La2Bi4O6Te3 in C2/m
functional: r2SCAN+D4
density: 8.48 g/cm³

Fe3O2F5 in Cc
functional: r2SCAN+U
computed band gap: 2.30 eV

intermetallic NaTl3 in Fm-3m
functional: r2SCAN meta-GGA
magnetic moment: 0.00 μB/atom

BaTa2O6 in P-31m
functional: r2SCAN meta-GGA
density: 7.02 g/cm³
energy above competing phases: 17 meV/atom
cohesive energy: 7.15 eV/atom
experimental value: BaTa2O6 (hexagonal, P6/mmm): density 7.65 g/cm³ (experimental density)